r2SCAN+rVV10 run on SiO2(101) (α-cristobalite, single SiOH: 4.9 nm⁻²), O atom (in C4H13N2O3Si; bonded to 2 O) of the adsorbed product of the step O-SiH(NMe2)2* + O3 → O-Si(NMe2)2(OOOH)* (earlier: SiH(NMe2)3 binds at O-H and loses NMe2 as HNMe2), coverage 0.61 per nm² (remark: the product may have lower forms) finished: O-O bond length (min) = 1.41 Å, O-O bond length (max) = 1.47 Å, height above the topmost non-hydrogen atom of the adsorbate-free surface = 2.3 Å